B1 Ga15 N16 (Im-3m, no. 229), (310) surface by r2SCAN => γ_surf 0.70 J m-2
Ag8 Al2 Ga1 (P21/m, no. 11), (10-6) surface by r2SCAN => γ_surf 0.86 J m-2